regular O atom near the interface of SiO2 on Si0.75Ge0.25(001) strained to Si, 0.2 Å into the Si0.75Ge0.25 from interface 2, total charge +1, reaction: H in a bond of the channel → H on the interface's O; r2SCAN + harmonic transition-state theory (remark: one path at one site in one model; more than one step, with one saddle converged; only H's modes are counted; no tunnelling; not checked against measurements); kf,H/kf,D at 125 °C 2.6; kf,H/kf,D at 400 °C 1.8; H/D KIE for the reverse step at 125 °C 5.8; H/D KIE for the reverse step at 400 °C 2.8